- Ni4SnSiO8 [#216]: HSE06 (remark: doubtful: it includes the strain energy of another functional's geometry) energy of mixing from Ni2SiO4 and Ni2SnO4 in the Fd-3m structure 21.98 meV/atom